Formula; Symmetry; System; Functional; ΔE_f(q = 0) with the Fermi energy at the VBM [eV]; ΔE_f(q = -1) with the Fermi energy at the VBM [eV]; ΔE_f(q = -2) with the Fermi energy at the VBM [eV]
BaGaSnH; P3m1; Cr on Ga's site, in equilibrium with the phases into which the crystal would decompose; r²SCAN with HSE06 band edges; 1.47; 1.51; 2.27